With r2SCAN+rVV10, we obtain for C6H17NO2P2 [P-1] a K/G of 2.05, a longitudinal sound velocity of 4.06 km/s, a transverse sound velocity of 2.21 km/s, an average speed of sound of 2.46 km/s, a Debye temperature of 363 K and a minimum lattice contribution to the thermal conductivity of 1.2 W m⁻¹ K⁻¹.